cubic O3Y2 (space group Ia-3), vacancy–F complex (V_O–F_O) by PBE0 -> pair binding energy for F_O^+ + V_O^2+ -> (F_O-V_O)^3+ (energy released on pairing) -0.51 eV, pair binding energy for F_O^+ + V_O^+ -> (F_O-V_O)^2+ (energy released on pairing) -0.26 eV, pair binding energy for F_O^+ + V_O^0 -> (F_O-V_O)^+ (energy released on pairing) 0.06 eV, pair binding energy for F_O^0 + V_O^0 -> (F_O-V_O)^0 (energy released on pairing) 0.13 eV, pair binding energy for F_O^- + V_O^- -> (F_O-V_O)^2- (energy released on pairing) -0.04 eV